With rSCAN, we obtain for Zr2Br5Cl in Amm2 (remark: doubtful: it includes the strain energy of another functional's geometry) a heat of formation of -1.79 eV per atom.